Computed values

According to ωB97X-D3(BJ), gaseous ZnF(OH)⁻ (doublet, anion of: fluoro(hydroxo)zinc) has a zero-point energy of 0.369 eV. At the ωB97X-D3(BJ) level, gaseous Te(OH)(OEt)⁺ (doublet, cation of: ethoxo(hydroxo)tellurium) shows a zero-point energy of 2.282 eV. According to ωB97X-D3(BJ), gaseous IrCl4⁺ (singlet, cation of: iridium tetrachloride) has a zero-point energy of 0.139 eV, a lowest harmonic frequency of 68 cm⁻¹ and a highest vibrational frequency in the harmonic approximation of 461 cm⁻¹. At the ωB97X-D3(BJ) level, gaseous Te(tBu)⁺ (triplet, cation of: (tert-butyl)tellurium) shows a zero-point energy of 3.300 eV. According to ωB97X-D3(BJ), gaseous LaF⁺ (doublet, cation of: lanthanum monofluoride) has a zero-point energy of 0.037 eV and a vibrational wavenumber in the harmonic approximation of 600 cm⁻¹. At the ωB97X-D3(BJ) level, gaseous CHF2I (name: difluoroiodomethane) shows a zero-point energy of 0.613 eV, a lowest harmonic frequency of 280 cm⁻¹ and a highest vibrational frequency in the harmonic approximation of 3151 cm⁻¹. At the ωB97X-D3(BJ) level, gaseous MnCl(CO)2 (name: dicarbonylchloromanganese) shows a zero-point energy of 0.416 eV, a lowest harmonic frequency of 54 cm⁻¹ and a highest vibrational frequency in the harmonic approximation of 2195 cm⁻¹. At the ωB97X-D3(BJ) level, gaseous Ru(CO)4(NH3)⁺ (doublet, cation of: amminetetracarbonylruthenium) shows a zero-point energy of 1.986 eV.